DFT results

According to RPBE//rev-vdW-DF2, the CH2C(O)CHC(CH)O adsorbate on Ir(100) (remark: the same calculation in rev-vdW-DF2 missed its lab check) has a formation energy relative to CH4(g), H2O(g) and H2(g) of 7.01 eV.
According to RPBE//rev-vdW-DF2, Ru(dmbd)(CO)3 adsorbed on Ru(10-15) (dmbd: 2,3-dimethylbutadiene) (remark: the same calculation in rev-vdW-DF2 missed its lab check) has an energy of adsorption (negative = exothermic) of -1.89 eV.
At the RPBE on r2SCAN geometries level, substitutional rhenium on an tungsten site in a-WSi2 (site average) (remark: not checked against measurements; a learned potential made the glass; sites were chosen for an easy hop of the host's atom) shows a binding energy with an adjacent tungsten vacancy, positive when binding is favorable of 0.17 eV, a vacancy-mediated migration barrier into an adjacent W vacancy of 2.28 eV and an Ea(vacancy hop) − Ea(W self-hop), from barrier difference minus vacancy binding of -0.13 eV.
According to r2SCAN+rVV10, a short-circuited TiN(111)/Hf0.5Zr0.5O2(001)/TiN(111) capacitor with a polar Pca2_1 film and Ti-terminated electrodes (8-cation-plane film, ordered alloy, TiN (rock salt) strained in-plane to the film, abrupt interfaces, single domain, P referenced to cubic fluorite, Nb replacing the metal in the electrode's interfacial plane at the top interface, P pointing toward the top interface) (remark: not checked against measurements) has a ratio of the out-of-plane polarization in the middle of the film to that of the bulk of 113 %.
At the RPBE//r2SCAN+rVV10 level, the ligand transfer F* + AlCl(CH3)2 → CH3* + AlFCl(CH3), which hands CH3 to a top Mg atom (originally bonded to 5 F; already with 1 CH3 in place of as many F) on MgF2(110) (1.58 nm² cell) (remark: not checked against measurements) shows an adsorption energy of the reactant in the initial state, negative when bound of -0.85 eV.
At the optB88-vdW//rev-vdW-DF2 level, the reaction Ni(cyclo[C(CHCH3)CHCHCHCH])(EtCp)* → Ni(EtCp)* + cyclo[C(CHCH3)CHCHCHCH]* on Al-terminated NiAl(100) (remark: this method puts whole depositions too far uphill; a bond is so stretched that an adsorbate may be little more than its pieces) shows a surface reaction energy ΔE, each adsorbate in its own cell of -0.70 eV.
At the LAK on r2SCAN geometries level, a Ga atom (bonded to 5 O; 3.38 Å from the defect) at an O vacancy holding two H (charge +2; as one H on metal and a hydroxyl; the missing O was bonded to 2 In and 1 Zn; nearest metals In at 1.8 Å, Zn at 2.5 Å, Zn at 2.7 Å, In at 2.8 Å and Zn at 3.2 Å) in In-Ga-Zn oxide (amorphous, 2:1:2 metal atomic ratio) (remark: such values missed their lab check; a learned potential made the glass; the structure isn't a minimum in HSE06; includes a lasting rearrangement of the glass) shows a NQCC C_Q for Ga-71 of 18.5 MHz.
According to LAK with a full core hole on r2SCAN geometries, an O atom (neighbours Ga at 1.89 Å (which has 4 O), Zn at 2.02 Å (4 O), Zn at 2.04 Å (4 O), In at 2.13 Å (5 O); 2.64 Å from the defect) at an O vacancy (charge +2; the missing O was bonded to 2 In and 2 Ga; nearest metals Ga at 2.2 Å, In at 2.4 Å, In at 2.5 Å, Ga at 3.0 Å and Ga at 3.3 Å) in In-Ga-Zn oxide (amorphous, 2:3:1 metal atomic ratio) (convolved with a 1 eV broadening function, energies calibrated on the observed peak of ZnO) (remark: not checked against measurements; a learned potential made the glass) has a maximum cross-section σ_max of the 1st of 2 O K-edge absorption peaks of 1.29 Mb and a peak absorption cross section at the oxygen K edge (2nd peak out of 2) of 0.37 Mb.
According to DFT (r2SCAN), cleavage through a sheet of Ru on Ta sites in the (10-10) plane of TaN (space group P-6m2) (WC-type structure, 2.95 Ru per nm² or 1 per 4 primitive cells of the plane, neutral cell, cut between atomic planes 1.70 Å apart, with N outermost on one side and Ta on the other) (remark: r2SCAN probably overstates the clean faces' magnetism) has a traction at a rigid opening displacement of 0.25 Å of 42.0 GPa, a traction at a rigid opening displacement of 0.45 Å of 51.1 GPa, a traction at a rigid opening displacement of 0.65 Å of 46.7 GPa, a traction at a rigid opening displacement of 0.9 Å of 36.8 GPa, a traction at a rigid opening displacement of 1.4 Å of 12.8 GPa and a traction at a rigid opening displacement of 2.2 Å of 2.84 GPa.
At the rev-vdW-DF2 level, an ordered monolayer of the amine C18H39N (R-NH2 → RNH2*, R = octadecyl) on uncoated AlN(10-10) substrate (surface density 3.24 molecules per nm², 1 in each cell) (remark: this kind of calculation missed its lab check; such tilts were far too large; protons moved, so the layer isn't quite the equation's product) shows a chain tilt with respect to the substrate normal of 54 °.
According to r2SCAN+rVV10, an isolated slab with 6 metal-atom layers built from bulk P21/c ZrO2 in the (-111) orientation (with 2 H2O taken up on each face, doped with 1 Al for Zr and 1 interstitial H per 44 Å² cell, dopants in the outermost cation layer) (remark: not checked against measurements) has an effective coordination number averaged over Al sites of 5.8, an average nearest-neighbor bond length of Al of 1.923 Å, an average atoms-in-molecules (AIM) charge on aluminum of 2.52 e, a min. Al–H dist. of 4.01 Å and a mean per-bond change in bond vector at large distances from the dopants of 0.02 Å.
According to DFT (r2SCAN), Sc on Si's site next to interstitial C in 4H-SiC (space group P63mc) (in its lowest form at each charge) (remark: not checked against measurements) has a lowest principal elastic dipole moment at charge -1 and EF = Ev (positive sign: defect expands the lattice) of 16.1 eV, a second-largest principal value of the elastic dipole tensor Pij at q = -1 with the Fermi level at the valence band edge (positive sign for expansion) of 25.3 eV and a largest elastic dipole eigenvalue at charge -1, Fermi energy at the valence-band maximum (positive if the lattice expands) of 42.8 eV.